First-principles data

Q: What does B3LYP-D4/C-PCM with 12 explicit outer waters give for [Ce(C6H15NO3)(H2O)5]³⁺(aq) (capped square antiprismatic, doublet, ligand bound by 3 alcohol OH and 1 amine N, protonated at coordinated alcohol O ×3; ligand, in any protonation state: triethanolamine)?
A: The average bond distance between Ce and the ligand's alcohol OH group is 2.573 angstrom, the mean length of the Ce–N bonds to the ligand's amine donors is 2.874 angstrom, the mean Ce–O(water) bond distance is 2.604 angstrom, the nHB donated to outer-shell waters is 13 and the number of H-bonds accepted by the solute from the outer waters is 4.